Computed values

Compound & Symmetry & Method & Result \\
\hline
orthorhombic lithium ruthenate & No. 71 & DFT-r2SCAN & DOS within ~0.2 eV of E$_F$ 0.212 states/eV per atom; spin polarisation of the electronic states near the Fermi level -96.55 %; maximum local spin moment 1.468 μB \\
tetragonal Sc$_4$ZrNi$_5$ & No. 123 & DFT-HSE06 & DOS within ~0.2 eV of E$_F$ 0.441 states/eV per atom \\